[r2SCAN with semicore states] amorphous InGaZnO4 cooled from the melt at 3 K/ps, O atom (bonded to 1 In and 2 Zn at 1.90 to 2.09 Å), quenched sample no. 7, free of defects (remark: such values missed their lab check; a learned potential made the glass; the sign means little, as η is near 1): ¹⁷O NMR quadrupolar coupling parameter C_Q = 4.31 MHz